Simulation summary

At the r2SCAN+rVV10 level, C20H14Te2 in No. 15 shows an energy offset between the first and second valence bands of 0.00 eV.
According to r2SCAN+rVV10, C15H16N2O3 in No. 2 has an energy offset between the first and second valence bands of 0.31 eV.
According to r2SCAN+rVV10, C8H14N2O9Sr in No. 15 has an energy offset between the first and second valence bands of 0.03 eV.
According to DFT-r2SCAN, Be2SrNa2F8 in No. 166 has an energy offset between the first and second valence bands of 0.00 eV.
According to r2SCAN+rVV10, TbOAt in No. 129 has an energy offset between the first and second valence bands of 0.00 eV.
According to r2SCAN+rVV10, Sb8Se3S9 in P-1 has an energy offset between the first and second valence bands of 0.00 eV.
At the r2SCAN+rVV10 level, strontium astatide in No. 164 shows an energy offset between the first and second valence bands of 0.20 eV.
At the DFT-r2SCAN level, weberite calcium pyroantimonate shows an energy offset between the first and second valence bands of 0.02 eV.
At the r2SCAN+rVV10 level, Cs5AsP4S12 in No. 84 shows an energy offset between the first and second valence bands of 0.00 eV.
According to r2SCAN+rVV10, CsBBr4 in No. 63 has an energy offset between the first and second valence bands of 0.00 eV.
At the r2SCAN+rVV10 level, C15H9Br2NO3 in No. 2 shows an energy offset between the first and second valence bands of 0.00 eV.
At the DFT-r2SCAN level, In2AuCuS4 in No. 42 shows an energy offset between the first and second valence bands of 0.07 eV.
According to DFT-r2SCAN, CaY4Si3O13 in P63 has an energy offset between the first and second valence bands of 0.43 eV.
According to DFT-r2SCAN, hafnium oxide in No. 18 has an energy offset between the first and second valence bands of 0.01 eV.
According to DFT-r2SCAN, Ba2La3Si3O12F in P63/m has an energy offset between the first and second valence bands of 0.04 eV.
At the DFT-r2SCAN level, BaGe2 in P4332 shows an energy offset between the first and second valence bands of 0.46 eV.